First-principles data

PBEsol gives BaGeSe₄Sr [Pm] (remark: doubtful: the cell and its end members may not have kept one structure) an energy relative to the composition-weighted average of Ba₂GeSe₄ and Sr₂GeSe₄ in their P21/m forms of 7.572 meV per atom.